First-principles data

At the r²SCAN level, Ni₃Co₃S₈ (space group R3̄m) shows a reflectivity (450 nm) of 49 %, a reflectivity (550 nm) of 51 %, a reflectivity (633 nm) of 51 % and a reflectivity (650 nm) of 50 %.

According to r²SCAN, Sc₄NiPt₃ (space group Pmmm) has a shear modulus G of 46.2 GPa, a Young's modulus of elasticity of 125 GPa, a Poisson's ratio of 0.35, a density ρ of 9.92 g/cc, a bulk modulus B of 141 GPa and a universal anisotropy index A^U of 0.26.